{"compound": "α-quartz SiO2(0001) with 9.7 geminal silanols per nm²", "system": "recoil ejection of Si(OH)2 from the surface, kick along the outward normal to the group Si(OH)2 as a whole, which has 2 Si-O bonds to the surface and whose Si lies 1.00 Å below the highest atom, 1.44 nm² cell at 0 K, one trajectory after a recoil of 17.04 eV", "method": "r2SCAN molecular dynamics", "remark": "may be off, as the trajectory didn't conserve energy well", "force pulling the Si(OH)2 fragment back toward the surface at 183.05 fs [eV/Å]": 0.90, "force pulling the Si(OH)2 fragment back toward the surface at 254.7 fs [eV/Å]": -2.05, "force pulling the Si(OH)2 fragment back toward the surface at 310.47 fs [eV/Å]": -1.96}